Calculated properties

Formula  System  Method  Remark  Solution energy (taking up rock-salt BaO and giving off monoclinic HfO2) [eV per Ba]
free-standing HfO2 slab (parent phase: polar orthorhombic Pca21, orientation: (001), cation layers: 6)  polar axis ∥ c, 1×2 cell (52 Å²), per cell: 2 OH⁻ added on the (+) face, as many H⁺ on the (−) face, 1 mid-film Hf replaced by Ba, 1 O vacancy  r2SCAN on r2SCAN+rVV10 geometries  not checked against measurements; the doped film is only metastable; includes a lasting rearrangement of the host  0.581